{"formula": "Mo2SSeTe2", "case": "Bi substituting for Se in a sheet, 1 in 6", "xc": "r2SCAN meta-GGA", "M_tot per cell [μB]": 1, "maximum local spin moment [μB]": 0.246}
{"formula": "TaLiNa2S4", "sg": "P-42m", "case": "W_{Ta} center, 1 in every 4 substituted", "xc": "rSCAN", "M_tot per cell [μB]": 1, "maximum local spin moment [μB]": 0.639}
{"formula": "In3NiSc4", "sg": "P4/mmm", "case": "Pb_{In} center (site 1 of 2), 1 in every 12 substituted", "xc": "r²SCAN+rVV10", "remark": "doubtful", "M_tot per cell [μB]": 4.53}
{"formula": "HP-bismuth sesquioxide", "sg": "P31c", "case": "Pd_{Bi} center (5-fold site), 6.25% Pd substitution", "xc": "r²SCAN+D3(BJ)-ATM", "M_tot per cell [μB]": 1, "maximum local spin moment [μB]": 0.500}
{"formula": "Ba2V3O9", "sg": "P21", "case": "La substituting for Ba (10-fold site), 1 in 4", "xc": "HSE06 hybrid DFT", "M_tot per cell [μB]": 3}
{"formula": "natisite-type TiNa2GeO5", "case": "neutral V_{Ti} center, calculated in a cell of 36 atoms", "xc": "mTASK", "M_tot per cell [μB]": 4}
{"formula": "TiSrSi2O7", "sg": "Cmcm", "case": "Fe_{Si} center, 1 in every 8 substituted", "xc": "DFT (PBEsol)", "remark": "doubtful: the cell isn't fully relaxed", "M_tot per cell [μB]": 4, "maximum local spin moment [μB]": 2.782}
{"formula": "Zr3HfS6Se2", "sg": "Cm", "case": "Bi_{Se} center (site 1 of 2), 12.5% Bi substitution", "xc": "rVV10", "remark": "doubtful", "M_tot per cell [μB]": 0.335, "maximum local spin moment [μB]": 0.090}
{"formula": "IrPbCsH6", "sg": "P3m1", "case": "neutral V_{Cs} center, calculated in a cell of 72 atoms", "xc": "r²SCAN+rVV10", "M_tot per cell [μB]": 1, "maximum local spin moment [μB]": 0.097}
{"formula": "ZnCaPH", "sg": "R-3m", "case": "neutral V_{H} center, calculated in a cell of 32 atoms", "xc": "vdW-DF-cx", "remark": "doubtful: a missing or small moment may come from starting with too little spin, or none", "M_tot per cell [μB]": 0.000, "maximum local spin moment [μB]": 0.000}
{"formula": "CdPb2STe2", "sg": "P-3m1", "case": "neutral Te_{Cd} center, calculated in a cell of 24 atoms", "xc": "HSE06 hybrid DFT", "remark": "doubtful", "M_tot per cell [μB]": 0.250, "maximum local spin moment [μB]": 0.062}
{"formula": "zinc aluminum telluride (ZnAl2Te4)", "sg": "P-42m", "case": "In_{Zn} center, 1 in every 4 substituted", "xc": "HSE06 hybrid DFT", "remark": "doubtful", "M_tot per cell [μB]": 0.500, "maximum local spin moment [μB]": 0.126}
{"formula": "scheelite-type SrMoO4", "sg": "I41/a", "case": "Ta substituting for Mo, 1 in 4", "xc": "r²SCAN+D3(BJ)-ATM", "M_tot per cell [μB]": 1}
{"formula": "VBa3O6", "sg": "Cmc21", "case": "Cs_{Ba} center (7-fold site), 8.33% Cs substitution", "xc": "HSE06 hybrid DFT", "remark": "doubtful: the cells may differ in a second way, such as a distortion that only some of them made, so their differences needn't come from the stated change", "M_tot per cell [μB]": 1}
{"formula": "Li4NCl", "sg": "C2/m", "case": "Pb_{Li} center (6-fold site), 1 in every 16, with -1.5% equibiaxial strain parallel to (10-10) in the ordered crystal's frame", "xc": "PBEsol+D3(BJ)", "M_tot per cell [μB]": 1, "maximum local spin moment [μB]": 0.115}
{"formula": "SnAu4Sr", "sg": "F-43m", "case": "Ni_{Au} center, 1 in every 16 substituted", "xc": "PBEsol+SOC", "remark": "doubtful", "M_tot per cell [μB]": 0.468, "maximum local spin moment [μB]": 0.135, "magnitude of the largest atomic orbital magnetic moment [μB]": 0.017}
{"formula": "Al2NbTi3N2", "sg": "P3m1", "case": "Mn_{Ti} center (site 1 of 3), 1 in every 12 substituted", "xc": "N12", "remark": "doubtful", "M_tot per cell [μB]": 2.129}
{"formula": "caesium calcium iodide (CsCaI3)", "sg": "R-3c", "case": "neutral V_{I} center, calculated in a cell of 30 atoms", "xc": "r²SCAN+rVV10", "M_tot per cell [μB]": 1, "maximum local spin moment [μB]": 0.087}
{"formula": "Cs2KIrO6", "sg": "Fm-3m", "case": "Cl substituting for O, 1 in 24", "xc": "DFT (PBEsol)", "remark": "doubtful", "M_tot per cell [μB]": 0.250, "maximum local spin moment [μB]": 0.074}
{"formula": "sodium triniobate (NaNb3O8)", "sg": "Ibam", "case": "Ti_{Nb} center (8-fold site), 1 in every 6 substituted", "xc": "DFT (PBEsol)", "remark": "doubtful", "M_tot per cell [μB]": 0.254, "maximum local spin moment [μB]": 0.023}
{"formula": "SbS2", "case": "Bi_{S} center (next to 1 Sb) in a sheet, 1 in every 20 substituted", "xc": "DFT (PBEsol)", "M_tot per cell [μB]": 0.999, "maximum local spin moment [μB]": 0.181}
{"formula": "Hg3Cd4Te7", "sg": "R3m", "case": "Mn_{Cd} center (site 3 of 4), 1 in every 12 substituted", "xc": "r²SCAN+rVV10", "M_tot per cell [μB]": 5, "maximum local spin moment [μB]": 4.547}
{"formula": "Ta2Bi4O11", "sg": "P-1", "case": "Ge_{Ta} center (site 2 of 2), 1 in every 4 substituted", "xc": "r²SCAN+D3(BJ)", "M_tot per cell [μB]": 1, "maximum local spin moment [μB]": 0.188}
{"formula": "LiAuS2", "sg": "C2/m", "case": "P substituting for S, 12.5% P", "xc": "HSE12", "remark": "doubtful", "M_tot per cell [μB]": 0.003, "maximum local spin moment [μB]": 0.016}